An O atom (bonded to 1 In and 2 Ga; to 1 In, 1 Ga and 1 Zn without the defect; 2.35 Å from the defect) at an O vacancy holding two H (charge +2; as one H on metal and a hydroxyl; the missing O was bonded to 2 In and 2 Zn; nearest metals Zn at 1.7 Å, Zn at 1.9 Å, In at 2.9 Å, In at 3.4 Å and Ga at 3.5 Å) in a-InGaZnO4 model prepared by cooling at 270 K/ps was studied in r²SCAN (remark: not checked against measurements; a learned potential made the glass; includes a lasting rearrangement of the glass; without the cell's charged background, about 0.2 eV higher per unit of positive charge; with the core hole its sign may differ), where its initial-state O 1s core-level binding energy shift relative to the O average in the defect-free film equals -0.23 eV and its initial-state chemical shift of the O 1s XPS binding energy from the same atom's defect-free value equals 0.55 eV.